With ωB97M-V//r2SCAN+rVV10, we obtain for the reaction Hf* + 4 F* + Si(CH3)3(OCH3)(g) → Hf vacancy + HfF3(OCH3)(g) + SiF(CH3)3(g) at a top Hf atom (originally bonded to 6 F; already out on the surface, 6.3 Å from its lattice site) on m-HfO2(-111) fluorinated to 18.3 F per nm² (for a reconstructed variant of the surface, lateral cell area 1.31 nm²) (remark: r2SCAN+rVV10 missed its lab check on which materials etch; the surface has many rebuilt forms, and lower ones may exist; the surface is metastable, as it has a lower form) a ΔE_rxn per atom removed (overall reaction) of 2.41 eV.